| Crystal | Symmetry | Method | Formation enthalpy [eV/atom] |
|---|---|---|---|
| monoclinic SnPbBe₂SeTe₃ | Pm, no. 6 | SevenNet-l3i5 (machine-learned potential) | -0.30 |
| tetragonal AgCuHgPbTe₄ | I-4, no. 82 | DFT (LDA) | -0.07 |